Computed values

When Si–O bond scission by F⁻(aq) in the SiF3–OB(OH)2 cluster model of borosilicate glass (1 M etchant, 3 more waters treated explicitly, associative channel) is calculated with PBE0-D3(BJ)/SMD//B3LYP-D4 (remark: this method missed its lab check), the G_rel of the reactant complex (RC) at 25 °C, with the infinitely separated reactants set to zero is 9.7 kJ mol⁻¹, the ΔG(INT1, adduct) at 25 °C relative to separated reactants is -33.7 kJ mol⁻¹, the Gibbs free energy of TS2 (Si–O bond formation) relative to the separated reactants at 25 °C is -10.4 kJ mol⁻¹, the free energy of intermediate 2 (an adduct) with respect to the isolated reactants at 25 °C is -25.6 kJ mol⁻¹, the G_rel of the 3rd TS (3 H transfers, T = 25 °C, separated reactants as reference) is 1.6 kJ mol⁻¹ and the Gibbs energy ΔG at 25 °C of the third intermediate (an adduct) referenced to infinitely separated reactants is -14.7 kJ mol⁻¹.